gas-phase reaction Ru(PF3)5 → Ru(PF3)4 + PF3
functional: PBE0-D3(BJ)
reactant Ru-P distance to the leaving group: 2.235 angstrom
Σ(Wiberg-Mayer bond orders) to the leaving ligand: 0.69
relaxed force constant of the breaking bond: 218 N/m
Bader fragment charge of the leaving ligand before dissociation: 0.07 e
ΔE_elec for dissociation into unrelaxed fragments: 254 kJ/mol